First-principles data

low quartz (SiO₂), O interstitial neighboring an O interstitial (Oᵢ–Oᵢ), charge 0, spin 1, about C1 symmetry by HSE06 → spin population summed over all O atoms 2.00 electrons, spin population summed over all Si atoms 0.00 electrons
Si-I, Ta substitutional (TaSi), net spin 0 μB at charge +1 and 1 μB at charge 0 by r2SCAN (remark: this method missed its lab check) → (+1/0) level relative to the valence band maximum 0.15 eV, (+1/0) level's depth below the conduction band minimum 0.62 eV [measured: Si (Fd-3m): defect level above the valence band 0.58 eV (for Ta, donor), defect level below the conduction band 0.43 eV (for Ta, donor)]
gas-phase dissociative ionization e⁻ + ScH(vinyl)2 → ScH(vinyl)⁺ + C2H3 + 2 e⁻ by ωB97M-V//ωB97X-D3(BJ) (remark: not checked against measurements) → thermodynamic threshold energy at 0 K 9.62 eV
heavily thallium-doped germanium (Fd-3m, 3.12% of sites substituted, 1.4×10²¹ cm⁻³), periodic array of neutral dopants, at the undoped r2SCAN lattice, no spin-orbit coupling, conduction band edge taken at L by HSE06 on r2SCAN geometries (remark: this method missed its lab check) → Burstein–Moss shift ΔEBM (undoped host, rigid bands, same hole concentration) 0.883 eV, rigid-band optical mass of the undoped host at the same hole density 0.318 m_0, bare plasma energy for the same number of holes in the rigid bands of the undoped host 2.44 eV
monoclinic ZrO2 (P21/c), interstitial B by HSE06 → distance between B and its nearest neighbor O in the +3 charge state 1.43 Å, distance between B and its nearest neighbor O in the +1 charge state 1.41 Å, distance between B and its nearest neighbor O in the -1 charge state 1.49 Å
the reaction Ti(C6H6)2(g) + AlH3(N(CH3)3)(g) → TiAl(s) + 11/6 C6H6(g) + N(CH3)3(g) + CH4(g) by ωB97M(2) with measured sublimation enthalpies and rev-vdW-DF2's formation energy of the solid (remark: the same calculation in ωB97M-V missed its lab check) → ΔH_rxn(298 K) -1.63 eV
dissociative ionization of gaseous In(SiCl₃)Cl₂ into In(SiCl₃)Cl + Cl⁺ + 2 e⁻ by electron impact by PBE0-D3(BJ)//ωB97X-D3(BJ) (remark: not checked against measurements) → thermodynamic threshold energy at 0 K 16.70 eV
ferromagnetic Ni(100) slab with one Al-for-Ni substitution 1.7 Å below the surface by r2SCAN+rVV10 on rescaled rev-vdW-DF2 geometries (remark: the same calculation in rev-vdW-DF2 missed its lab check on pure metals) → incorporation energy of Al in place of Ni with respect to crystalline Al and ferromagnetic crystalline Ni -1.43 eV, solute segregation energy (zero at the corresponding site 5.2 Å deep, negative where this site is more stable) 0.05 eV
Au5 cluster on Mo(110), lowest form found, unreacted with the surface by r2SCAN+rVV10 (remark: this method missed its lab check; a larger cell may hold a lower, longer shape) → detachment energy of one atom to an isolated adatom 0.14 eV
Lu/Ta co-doped tetragonal Hf₀.₅Zr₀.₅O₂ (P42/nmc) with 6.25% Lu and 6.25% Ta on the cation sites, stress-free, one quasi-random Hf14Zr14Lu2Ta2O64 cell by r2SCAN+rVV10 (remark: not checked against measurements) → average high-frequency dielectric constant ε∞ 4.93
InGaZnO4 (P2/m), Zn on Ga's site, with its cations ordered, in its lowest form at each charge by DD-r2SCAN (remark: not checked against measurements) → (0/-1) level relative to the valence band maximum 1.24 eV, ∂(ε(0/-1) − E_VBM)/∂P -13 meV/GPa, pressure coefficient of EC − ε(0/-1) 36 meV/GPa
clean W(110), reaction Ru(tmm)(CO)3 → Ru(tmm)(CO)2* + CO* (Ru(tmm)(CO)3 = tricarbonyl(trimethylenemethane)ruthenium) at a full inhibitor layer of acetic acid (bound by AcOH → C2H3O2* + ½ H2; 7.4 per nm²), 1.48 nm² cell, gas at 10 Pa by transition-state theory on optB88-vdW//r2SCAN+rVV10 (remark: not checked against measurements; from a constrained structure, not a true saddle; the final products' energy is unknown; with estimated vibrations) → log10 of net reaction events per site per second at 150 °C, disregarding competing reactions -81.8, log10 of net reaction events per site per second at 250 °C, disregarding competing reactions -66.8, log10 of net reaction events per site per second at 350 °C, disregarding competing reactions -56.6
a shorted capacitor of tetragonal (P4mm) PbTiO3 (001) between SrO-ended SrNbO3(001) electrodes, 17 cation planes thick, ending in TiO2, cubic perovskite SrNbO3 strained to fit the film, abrupt single-domain model, at the interface that the polarization points away from by r2SCAN+rVV10 (remark: not checked against measurements) → interplanar distance from the film's interfacial cation layer to the nearest electrode plane 2.20 Å, buckling of the first electrode layer 0.52 Å, Bader charge per unit area of the electrode half nearer the interface 3.99 e/nm², average Bader charge per O atom in the film's outermost O layer -1.30 e, maximum height of the film's O atoms above its outermost cation plane 0.36 Å
a regular Al-O bond near the interface of amorphous Al2O3 on amorphous In3GaZn2O8, 2.8 Å into the amorphous Al2O3 from interface 2, total charge 0, reaction: Al-O + H2 → Al-H + H-O by r2SCAN + harmonic transition-state theory (remark: one path at one site in one model; only H's modes are counted, with one too many at the saddle; no tunnelling; not checked against measurements) → hydrogen/deuterium rate ratio of the forward reaction at 125 °C 1.0, hydrogen/deuterium rate ratio of the forward reaction at 400 °C 1.2
rutile TiO₂ supercell (12 formula units) containing 1 oxygen vacancy and 2 Gd substituting for Ti, lowest arrangement found, stress-free, space group P1, the ideal rutile cell's axes a ≤ b, single domain at 0 K and fixed strain by PBEsol (remark: the same calculation in r2SCAN+rVV10 missed its lab check; the rutile cell is partly reconstructed; the rutile cell can't hold a distortion that may lower it; seems to include a switch that may be irreversible; the cell is polar, so this may be a frozen ferroelectric's response; undoped rutile TiO2 comes out much too soft) → ΔD/(ε0 ΔE) along c between E = ±1 MV/cm 144, field-induced polarization at 1 MV/cm along c (stiffer field polarity) 4.80 μC/cm², Wst at 1 MV/cm (along c, stiffer sense) 2.28 J/cm³, polarization change ΔP from 0 to 1 MV/cm along the softer of the ±c directions 20.50 μC/cm², dielectric energy storage density at 1 MV/cm along the more polarizable of the +c and −c directions 8.31 J/cm³
gaseous ZrCl3(OMe), name: trichloro(methoxo)zirconium by ωB97M-V without VV10//ωB97X-D3(BJ) → μ 3.47 D